Computed values

Task: estimate the r2SCAN on HSE06 geometries result for a hafnium–lithium defect pair (Hf(Al)–Li(Al)) in AlN (charge +1, spin 1, about Cs symmetry, nucleus: Al with 4 N at 1.87 to 1.89 Å, 1.89 Å from the atom with the most spin, mean of 2 alike, the higher in isotropic coupling's size of 2 such).
Answer: ²⁷Al C_Q 3.49 MHz and integrated spin magnetization in the atom's Voronoi volume -0.004 electrons

Q: What does B3LYP-D4/C-PCM give for the first transition state in the aqueous cleavage of the Ge-O bond of Ge(SiH3)3-OH (a cluster model of SiGe) by OH⁻ (3 further explicit waters, etchant at 1 mol/L, associative path; at this point: Ge-O forms and H transfer)?
A: The Ge–O distance to the leaving group is 1.886 angstrom, the imaginary frequency (absolute value) is 680 cm⁻¹, the Ge···O distance for the bond being formed is 2.730 angstrom and the forming bond–leaving group bond angle is 178 degrees.

Task: estimate the HISS result for interstitial H near the interface of amorphous Al2O3 on SnO(001) (0.0 Å into the SnO from interface 1, bonded to 1 O at charge +1, bonded to 1 Sn at charge -1) (remark: one site in one model; shallow levels aren't counted; its depth differs with its charge).
Answer: stable charge state for E_F from E_V to E_C in SnO 1 e

Task: estimate the r2SCAN+rVV10 result for the band of the symmetric Si-H stretch of SiH2 bonded to two Si (one mode per cell) at the reacting site after the step Si2H6(g) → Si2H5* + H* (at two neighbouring top atoms (bare Si and bare Si)) on otherwise H-covered Si(111) (1.2 nm² cell) (remark: not checked against measurements; the product may have lower forms).
Answer: surface-normal component of the infrared intensity per cell 1.6 km/mol

Task: estimate the PBEsol ΔSCF on r2SCAN geometries result for an O atom (bonded to 1 Zr at 2.02 Å and 3 Ti at 2.09 to 2.11 Å; 3.0 Å from the defect's centre; 1.1 Å outside the electrode's outer plane that the polarization points towards) at interstitial N (1.4 Å outside the electrode's outer plane that the polarization points towards) in a stack of orthorhombic-phase Hf0.5Zr0.5O2 with TiN(111) top and bottom electrodes (remark: atoms' shifts narrowly missed their lab check; one small model of the interface; the stack's own moments are left out; the shift's zero is unsure by a few tenths of an eV).
Answer: chemical shift of the O 1s line relative to its mean in defect-free orthorhombic Hf0.5Zr0.5O2 3 to 5.5 Å from the metal -0.35 eV, initial-state part of the O 1s shift (relative to the mean line 3 to 5.5 Å from the metal in the orthorhombic Hf0.5Zr0.5O2 without the defect) -0.02 eV and final-state (screening) part of the O 1s shift (relative to the mean line 3 to 5.5 Å from the metal in the orthorhombic Hf0.5Zr0.5O2 without the defect) -0.33 eV

Q: What does r2SCAN on HSE06 geometries give for a substitutional hafnium atom (Hf(C)) in cubic diamond (C) (charge -1, spin 1/2, about D2d symmetry, nucleus: C with 4 C at 1.54 to 1.55 Å, 4.37 Å from the atom with the most spin, mean of 8 alike) (remark: in a test radical the isotropic part was over 25% off the all-electron value)?
A: The isotropic ¹³C hyperfine coupling constant is 7.54 MHz and the dipolar ¹³C hyperfine coupling constant T (A∥ = a_iso + 2T) is 0.53 MHz.

Q: What does harmonic transition-state theory on rev-vdW-DF2 give for BH3* → BH2* + H*, Ru(0001), 3.1 Me-amd nm⁻² precoverage (1.59 nm² cell, Me-amd: N,N'-dimethylacetamidinate) (remark: this method missed its lab check on clean surfaces' barriers)?
A: The log10 of the forward rate constant in s⁻¹ at 200 °C is 11.9, the log10 of the forward rate constant in s⁻¹ at 300 °C is 12.1, the log10 of the forward rate constant in s⁻¹ at 400 °C is 12.4 and the log10 of the backward rate constant in site⁻¹ s⁻¹ at 300 °C and unit coverages is 11.6.

Q: What does DFT-PBEsol give for the band of the bend of OH bonded to Si (mixed with the Si-O stretch of OH bonded to Si; motion of the slab's own bonds; the 3rd highest in wavenumber of 3 such; one mode per cell) at the reacting site after the step Hf-O-H* + ZnEt2 → Hf-O-ZnEt* + C2H6 (earlier: HfCl4 binds at O-H and loses Cl as HCl, then H2O replaces the grafted group's Cl with OH, releasing HCl (three times)) on α-cristobalite SiO2(101) surface with 4.9 single silanol groups per nm² (1.6 nm² cell) (remark: not checked against measurements; another conformer than in r2SCAN+rVV10; the product may have lower forms; rough, from few k-points)?
A: The I_IR per cell (in-plane, x + y) is 70 km/mol.

Q: What does DFT (r2SCAN) give for an additional N atom in a-Ir45Ta55 (in one cell, at the highest saddle of the easiest endless path, with nearby atoms Ta 1.98, Ir 2.05, Ta 2.12, Ta 2.37 Å away) (remark: a learned potential made the glass)?
A: The ν_imag of N, frozen host, lowest of three modes is 206 cm⁻¹, the partial-Hessian vibrational frequency (only the N atom displaced, middle of three modes) is 336 cm⁻¹ and the vibration frequency of the stiffest of the three nitrogen modes in a static host is 694 cm⁻¹.

Q: What does optB88-vdW//rev-vdW-DF2 give for the reaction ZrCp2Cl2* + H* → ZrCpCl2* + CpH* on Al-terminated D023-ZrAl3(110) (remark: this method puts whole depositions too far uphill)?
A: The energy of reaction with all species adsorbed separately is -0.30 eV.

Q: What does LAK on r2SCAN geometries give for an O atom (bonded to 3 In at 2.08 to 2.13 Å) in amorphous InGaO_x (In/Ga = 2/1) (defect-free, quenched sample 4) (remark: such values missed their lab check; a learned potential made the glass)?
A: The ¹⁷O quadrupolar coupling constant C_Q is 3.26 MHz.

Task: estimate the rev-vdW-DF2 on r2SCAN+rVV10 geometries result for the reaction Al-O + HBr → Al-Br + H-O of one molecule with one Al-O bond in non-crystalline Al2SiO5 (lowest found in a search over such bonds) (remark: barely checked against measurements; a learned potential made the glass; probably about 0.2 eV too low, to judge by coupled cluster on molecules; the search is unsure in glasses with a metal; the molecule may have easier ways to react).
Answer: transition-state energy relative to the gas-phase molecule and pristine glass -0.11 eV

Task: estimate the r2SCAN+rVV10 result for an F atom (bonded to Ga of the surface; F-surface Ga 1.77 Å) of reacted NF3 (split into FN (on As and Ga) and 2 × F (on Ga)) on bare GaAs (110) substrate (coverage 0.74 per nm²) (remark: other products may be lower).
Answer: height z (z = 0 at the top heavy atom of the adsorbate-free surface) 1.0 angstrom

Task: estimate the r2SCAN-D4//ωB97X-D3(BJ) result for the gas-phase protolysis Mo((CH3)3CN)2(N(CH3)2)2 + N2H4 → Mo((CH3)3CN)2(N(CH3)2)(NH2NH) + HN(CH3)2 (remark: the same calculation in ωB97M-V missed its lab check on transition metals' reaction enthalpies).
Answer: enthalpy change of the reaction at 298 K -0.7 kJ/mol

Q: What does HSE06 on r2SCAN geometries give for an H atom (neighbours Ga at 1.68 Å (which has 2 O), Zn at 1.91 Å (4 O); nearest O at 2.64 and 2.94 Å) at an O vacancy holding one H (charge 0; as H on metal; the missing O was bonded to 1 In, 1 Ga and 1 Zn; nearest metals Ga at 2.1 Å, Zn at 2.2 Å, In at 2.5 Å, Zn at 3.0 Å and Zn at 3.5 Å) in In-Ga-Zn oxide (amorphous, 4:2:3 metal atomic ratio) (remark: a learned potential made the glass; it may ionize in a larger cell; this form is never the stable one in HSE06)?
A: The s-orbital spin population in the atom's PAW sphere is 0.023 electrons.

Task: estimate the transition-state theory with Eckart tunneling on PBE0-D3(BJ)//ωB97X-D3(BJ) result for the vapor-phase ligand metathesis of WO2Cl2 with SiH2Cl2 giving WH(O)2Cl and SiHCl3 (remark: not checked against measurements).
Answer: decadic logarithm of the reaction rate constant in cm³ per molecule per second at 100 °C in the high-pressure limit -28.5, decadic logarithm of the reaction rate constant in cm³ per molecule per second at 200 °C in the high-pressure limit -25.7, decadic logarithm of the reaction rate constant in cm³ per molecule per second at 300 °C in the high-pressure limit -23.8 and decadic logarithm of the reaction rate constant in cm³ per molecule per second at 400 °C in the high-pressure limit -22.5